## gas–solid reaction W(C₆H₆)₂(g) + 6 O₂(g) -> W(s) + C₆H₆(g) + 6 CO₂(g) + 3 H₂(g)
CCSD(T) with measured sublimation enthalpies results
ΔH_r at 298 K: -27.38 eV